DFT results

CrGaPtO6 (space group P4_2nm, #102); r²SCAN; states at the Fermi level per eV per atom of its element (Pt 5d) 0.098; states at the Fermi level per eV per atom of its element (Ga 4s) 0.002; states at the Fermi level per eV per atom of its element (Ga 4p) 0.003; states at the Fermi level per eV per atom of its element (Cr 3d) 0.21; states at the Fermi level per eV per atom of its element (O 2p) 0.062
Ca2YPtO6 (space group P21/c); r²SCAN; states at the Fermi level per eV per atom of its element (Ca 3d) 0.059; states at the Fermi level per eV per atom of its element (Y 4d) 0.037; states at the Fermi level per eV per atom of its element (Pt 5d) 1.64; states at the Fermi level per eV per atom of its element (O 2p) 0.41